Task: estimate the r2SCAN+rVV10 result for the reaction AlH* + 2 F* → Al vacancy + AlHF2(g) at a top Al atom (originally bonded to 3 O and 3 F) on fluorinated α-Al2O3(0001), with 15.3 F per nm² (1.37 nm² cell) (remark: not checked against measurements).
Answer: energy cost of releasing the etch product from the surface into the gas phase 4.27 eV